[r²SCAN] amorphous mixed oxide of indium, gallium and zinc in the atomic proportions 1:3:2, O atom (neighbours Ga at 1.83 Å (which has 4 O), In at 2.16 Å (5 O), In at 2.30 Å (5 O), In at 2.55 Å (4 O); 2.75 Å from the defect) at an O vacancy holding one H (charge -1; as H on metal; the missing O was bonded to 2 In, 1 Ga and 1 Zn; nearest metals Ga at 1.8 Å, In at 1.9 Å, Zn at 2.6 Å, In at 3.0 Å and Ga at 3.6 Å) (remark: such values missed their lab check; a learned potential made the glass; it may ionize in a larger cell; metals trap two of the electrons, and in HSE06 such forms are almost never as stable as charge +1): ¹⁷O C_Q = -2.74 MHz, electric-field-gradient (EFG) asymmetry η = 0.60
[HSE06 on r²SCAN geometries] reduced-density amorphous InGaZnO4 (ρ = 5.53 g cm⁻³), O atom (bonded to 1 In and 1 Ga at 1.80 to 2.01 Å), quenched structure 4, no defects (remark: such values missed their lab check; a learned potential made the glass): ¹⁷O C_Q = 5.83 MHz